Calculated properties

DLPNO-CCSD(T)/CBS//B3LYP-D4 plus ωB97M-V/SMD solvation predicts that the aqueous reaction H3PO4 + Si(SiH3)(OSiH3)3 → Si(SiH3)(OSiH3)2(OP(O)(OH)2) + SiH3(OH) (undissociated molecules at 1 mol/L in pure water, no explicit solvent) (remark: checked against only a few measurements) has a Gibbs free energy of reaction at 25 °C of 14.7 kJ/mol.
LC-ωPBE-D3(BJ)/SMD//B3LYP-D4 predicts that the transformation of H$_2$O$_2$ plus Ge(GeH$_3$)$_3$(OGeH$_3$) into Ge(OOH)(GeH$_3$)$_3$ plus GeH$_3$(OH) under aqueous conditions (1 mol dm⁻³ in pure water, undissociated forms, no explicit solvent) (remark: checked against only a few measurements) has a Gibbs free energy of reaction at 25 °C of 2.5 kJ/mol.